First-principles data

According to DFT (r2SCAN), Al at the bcc W Σ5 (310)[001] symmetric tilt GB (W substitutional site, 2.1 Å off the boundary plane, 1 solute/0.79 nm²) (remark: this method missed its lab check) has a segregation energy from a substitutional site in bulk W (negative if bound) of -0.05 eV.

According to rev-vdW-DF2//r2SCAN+rVV10, the reaction C2H2(g) → C2H2* (addition to dangling bonds; one C atom bonds to each site) at two top atoms that face each other across a trough (bare Si and bare C) on 4H-SiC(11-20), otherwise H-terminated (surface cell area 1.07 nm²) (remark: not checked against measurements) has a reaction energy (from the separated reactants to the product) of -4.60 eV.

At the HSE06 on r2SCAN geometries level, an O atom (bonded to 2 In and 2 Zn at 2.02 to 2.33 Å) in amorphous In-Zn mixed oxide with a molar In-to-Zn ratio of 1:2 (melt-quench model no. 3, without defects) (remark: such values missed their lab check; a learned potential made the glass) shows a quadrupole coupling C_Q of ¹⁷O of 1.59 MHz.

According to hybrid DFT (HSE06), Nb on Zr's site next to interstitial O in monoclinic ZrO2 (P21/c) (charge -2, spin 1/2, about C1 symmetry, nucleus: Nb with 8 O at 2.04 to 2.39 Å, part of the defect and with the most spin) (remark: not checked against measurements) has a quadrupole coupling eQVzz/h of ⁹³Nb of 80.7 MHz and a field-gradient asymmetry η of 0.61.

At the r2SCAN+rVV10 level, the etch step (*Si)(*SiH)2Si• + XeF2(g) → (*Si)(*SiH)2SiF + XeF(g) (the dangling bond taking F from XeF2) on Si(110):H (1 H per top Si) (1.25 nm² supercell) shows a change in the cell's outward dipole (at the transition state, from the surface before the step) of -0.17 e Å, a Hirshfeld charge of the reacting Si atom (at the transition state) of 0.04 e, a Hirshfeld charge of the reacting Xe atom (at the transition state) of 0.53 e and a Hirshfeld charge of the reacting F atom (at the transition state) of -0.26 e.

At the r2SCAN+rVV10 level, the reaction Zn(C2H5)2(g) → ZnC2H5* + C2H5* (dissociative adsorption; ZnC2H5 goes to the P atom and C2H5 to the Ga atom) at the two atoms of one dimer (bare Ga and bare P) on clean GaP(001)-2×4 with mixed dimers (2.36 nm² cell) (remark: not checked against measurements) shows an adsorption energy before reaction (negative if bound) of -0.78 eV and a reaction energy (from the separated reactants to the product) of -1.62 eV.

According to optB88-vdW//rev-vdW-DF2, HCOOH on Mo(321) precovered with 1.2 ethylbenzene molecules per nm² (1.67 nm² cell, PhEt: ethylbenzene) (remark: the same calculation in rev-vdW-DF2 missed its lab check on clean surfaces; the clean surface's cell may differ in width) has a change in adsorption energy from the clean surface (positive if weaker) of -0.08 eV.

At the DFT (r2SCAN) level, the complex formed by S at the As position and C at the As position (S_{As}–C_{As}) in zinc-blende GaAs (F-43m) (charge state 0) shows a Bader charge of Ga (one atom 1.3 Å from the defect's centre) of 0.87 e, a Bader charge of Ga (mean over 2 atoms 2.9 Å from the defect's centre) of 0.82 e, a Bader charge of Ga (mean over 2 atoms 3.2 Å from the defect's centre) of 0.75 e, a Bader charge of As (mean over 2 atoms 3.4 Å from the defect's centre) of -0.67 e, a Bader charge of Ga (one atom 3.9 Å from the defect's centre) of 0.81 e and a Bader charge of Ga (one atom 4.2 Å from the defect's centre) of 0.76 e.